Crystal & Case & Theory & Remark & Segregation energy from a substitutional site in bulk RuAl (negative if bound) (most stable site) [eV] \\
\hline
Ru-site W at the [1-10] symmetric tilt Σ3 (111) grain boundary in CsCl-type RuAl & one solute atom per 0.62 nm² & DFT-r2SCAN & not checked against measurements & -0.80 \\